According to optB86b-vdW on r2SCAN geometries, potassium impurity atoms dissolved in cobalt disilicide (Fm3̄m, cubic) (rich limits set by the pure elements or spontaneous vacancies, ignoring other compounds) (remark: the same calculation in r2SCAN missed its lab check; this route is in doubt) has an equilibrium activation energy Q for diffusion via Si vacancies in the Co-rich limit, measured from its lowest-energy site of 1.19 eV and an activation energy for Si-vacancy-mediated diffusion at equilibrium under Si-rich conditions, referenced to the most stable site of 2.19 eV. At the optB86b-vdW on r2SCAN geometries level, scandium impurity atoms dissolved in ruthenium monosilicide (Pm3̄m, cubic) (rich limits set by the pure elements or spontaneous vacancies, ignoring other compounds) (remark: the same calculation in r2SCAN missed its lab check) shows an equilibrium activation energy Q for diffusion via Si vacancies in the Ru-rich limit, measured from its lowest-energy site of 3.19 eV and an activation energy for Si-vacancy-mediated diffusion at equilibrium under Si-rich conditions, referenced to the most stable site of 3.79 eV.